{"compound": "Al1 P1 Si1", "space_group": "P3m1, trigonal", "method": "r2SCAN meta-GGA", "enthalpy of formation [eV per atom]": -0.44}
{"compound": "In2 S1 Se2 Te1", "space_group": "C2/m, monoclinic", "system": "superlattice period 2 + 2", "method": "DFT (PBEsol)", "enthalpy of formation [eV per atom]": -0.33}
{"compound": "Co8N", "space_group": "Fm-3m", "method": "DFT (PBEsol)", "enthalpy of formation [eV per atom]": 0.00}
{"compound": "Co2 Nb3 Ni2 Ta1", "space_group": "Cm, monoclinic", "system": "superlattice period 2 + 2", "method": "DFT (PBEsol)", "enthalpy of formation [eV per atom]": -0.13}